First-principles data

According to DFT-PBEsol, RbGeBrI2 [Cm, monoclinic] (ε = +3.6% along [001], all other strain components zero) (remark: doubtful) has an energy relative to the unstrained cell of 3.033 meV/atom.
According to WC, LaAl4 [I4/mmm] has a density of states within about 0.2 eV of the Fermi level of 0.508 states/eV per atom.
According to GFN1-xTB (tight binding), GeSi2N4 [Pm] (+1.5% uniaxial strain along [100], other dimensions held) has a hole mass (harmonic mean over directions) of 2.043 m_e, an energy relative to the unstrained cell of 2.211 meV/atom and a uniaxial stress, positive in tension of 3.979 GPa.
At the HSE06@PBE level, a nanosheet of PbZrBr6 (biaxial strain ε∥ = +3%) shows a theoretical smallest direct gap of 4.130 eV.